Computed values

O interstitial near the amorphous HfO2/amorphous In3GaZn2O8 interface, 1.8 Å into the amorphous In3GaZn2O8 from interface 1, bonded to 1 Hf + 1 In + 1 O at charge +2, bonded to 2 Hf + 1 Zn at charge -2
functional: HISS
remark: one site in one model; shallow levels aren't counted; its depth differs with its charge
stable charge with the Fermi level at the VBM of amorphous In3GaZn2O8: 1 e
stable charge with the Fermi level at the CBM of amorphous In3GaZn2O8: -2 e

near-interfacial V_O defect with one H atom added, a-Al2O3 on a-In3GaZn2O8, 2.6 Å into the amorphous In3GaZn2O8 from interface 1
functional: TASK
remark: one site in one model; shallow levels aren't counted; the passivant doesn't stay bonded at the defect; includes a wider rearrangement of the stack; its depth differs with its charge
stable charge with the Fermi level at the VBM of amorphous In3GaZn2O8: 3 e
stable charge with the Fermi level at the CBM of amorphous In3GaZn2O8: 1 e